crystal	space group	method	remark	result
(31-43) TB in WC-type TaN	-	DFT-r2SCAN	a lower structure may exist	closest N-N contact distance 2.60 Å; shortest N-Ta distance 1.92 Å; closest Ta-Ta contact distance 2.70 Å
V8N	#136	rev-vdW-DF2	-	shortest N-N interatomic distance 2.955 Å; minimum N-V distance 1.934 Å; shortest V-V interatomic distance 2.478 Å
the Σ35 (513)[11-2] symmetric tilt grain boundary in rock-salt TiN	-	DFT-r2SCAN	-	nearest-neighbour N–N spacing (minimum) 2.44 Å; minimum N-Ti distance 1.93 Å; nearest-neighbour Ti–Ti spacing (minimum) 2.84 Å
the Σ17 (410)[001] symmetric tilt grain boundary in rock-salt ZrN	-	DFT-r2SCAN	-	nearest-neighbour N–N spacing (minimum) 2.99 Å; minimum N-Zr distance 2.10 Å; nearest-neighbour Zr–Zr spacing (minimum) 3.04 Å